{"formula": "ilmenite ZnSnO3", "case": "(0001) surface, film 9.5 angstroms in thickness", "xc": "MACE-MPA-0 (machine-learned potential)", "surface energy per unit area [J/m²]": 0.48}
{"formula": "tetragonal RbLaTiO4", "sg": "I4mm", "xc": "DFT (PBEsol)", "lattice constant a [Å]": 3.682, "c [Å]": 16.74}
{"formula": "Cd2TiSnO6", "sg": "R3", "xc": "MACE-MPA-0 (machine-learned potential)", "isotropic shear modulus μ (Hill approximation) [GPa]": 39.30, "Young's modulus (Voigt–Reuss–Hill average) [GPa]": 107.5, "highest Gamma-point phonon wavenumber of the calculated cell [cm-1]": 621.2, "Poisson's ratio (Voigt–Reuss–Hill average)": 0.367, "polycrystalline longitudinal sound velocity [km s⁻¹]": 5.469, "isotropic aggregate VS [km s⁻¹]": 2.504}
{"formula": "rhombohedral BiSbSe2Te", "sg": "R3m", "case": "two-dimensional structure, thickness 1 layer", "xc": "PBE+D3(BJ)", "formation energy [eV atom⁻¹]": -0.17}
{"formula": "orthorhombic SrCl2", "sg": "Pnnm", "case": "(100) surface, film 16.5 angstroms in thickness", "xc": "DFT (PBEsol)", "EA [eV]": 2.52}
{"formula": "B2 RuAl", "case": "(110) surface, film 10.5 angstroms in thickness", "xc": "DFT (PBE)", "work function [eV]": 4.72}
{"formula": "trigonal FeNi2Al3", "sg": "P-3m1", "xc": "DFT (PBEsol)", "incompressibility [GPa]": 179}
{"formula": "trigonal ScAgSn", "sg": "P31m", "xc": "DFT (r2SCAN)", "DOS within ~0.4 eV of EF [states/eV per atom]": 0.256}